First-principles data

Calculations on ordered Sn2Te2.5S0.5 (No. 12) with r2SCAN meta-GGA yield a density of electronic states g(E) within roughly 0.2 eV on either side of the Fermi level of 0.213 states/eV per atom.
Calculations on Hf2SnO (No. 43) with MS-PBEl yield a density of electronic states g(E) within roughly 0.2 eV on either side of the Fermi level of 0.273 states/eV per atom.
With BEEF-vdW, we obtain for Co2PtCu4 (No. 1) a density of electronic states g(E) within roughly 0.2 eV on either side of the Fermi level of 0.823 states/eV per atom, a spin polarization around the Fermi energy of -62.27 % and a largest local spin magnetic moment μ_spin of 1.690 μB.
Calculations on PTe (Cmcm) with r²SCAN+rVV10 yield a density of electronic states g(E) within roughly 0.2 eV on either side of the Fermi level of 0.433 states/eV per atom.
With WC, we obtain for AuAg (I41/amd) (started as Fddd) a density of electronic states g(E) within roughly 0.2 eV on either side of the Fermi level of 0.261 states/eV per atom, an average electron speed at the Fermi level of 12.20 10⁵ m/s and a ΔE (vs. I41/amd phase) of 0.000 meV per atom.
Calculations on Ta6ZrRu (No. 139) with SCAN+rVV10 yield a density of electronic states g(E) within roughly 0.2 eV on either side of the Fermi level of 0.938 states/eV per atom.
With TM, we obtain for LiMgLa2Rh2Si4 (No. 21) a density of electronic states g(E) within roughly 0.2 eV on either side of the Fermi level of 0.628 states/eV per atom.
Calculations on PbZnSe2 (No. 166) (P = 1.5 GPa) with optB88-vdW yield a density of electronic states g(E) within roughly 0.2 eV on either side of the Fermi level of 0.052 states/eV per atom.
Calculations on Ba2CoCuN (No. 123) (in the Ba2CoAuN lattice) with MS0 yield a density of electronic states g(E) within roughly 0.2 eV on either side of the Fermi level of 0.537 states/eV per atom and a spin polarization around the Fermi energy of -33.77 %.
Calculations on Hg7Al (No. 225) (in the Au7Al lattice) with PBEsol+D3(BJ)-ATM (remark: doubtful) yield a density of electronic states g(E) within roughly 0.2 eV on either side of the Fermi level of 0.260 states/eV per atom.
With v2-sregTM, we obtain for Ti5N4 (No. 166) (in the Hf5N4 lattice) (remark: doubtful: a control may not isolate what it is meant to, or may not be quite as described) a density of electronic states g(E) within roughly 0.2 eV on either side of the Fermi level of 0.724 states/eV per atom.
With r²SCAN+SOC, we obtain for InGa2 (No. 139) a density of electronic states g(E) within roughly 0.2 eV on either side of the Fermi level of 0.354 states/eV per atom and an average electron speed at the Fermi level of 12.19 10⁵ m/s.